Calculated properties

| Formula | Symmetry | Case | Theory | Remark | Result |
|---|---|---|---|---|---|
| tetragonal Cu₂YBaO₅ | P4/mmm | substitutional lithium on the copper site (Li_Cu), 1-in-8 replacement | PBE | - | DOS within ~0.4 eV of E_F 0.449 states/eV per atom |
| Ce | Fm-3m | neutral C interstitial, 27-atom cell | PBE | - | DOS within ~0.4 eV of E_F 2.457 states/eV per atom |
| orthorhombic nickel germanide | Pnma | - | r2SCAN | - | DOS within ~0.4 eV of E_F 0.313 states/eV per atom |
| AuBe5-type ZrNi5 | F-43m | - | PBE | doubtful | DOS within ~0.4 eV of E_F 1.136 states/eV per atom; spin polarization near E_F -19.38 % |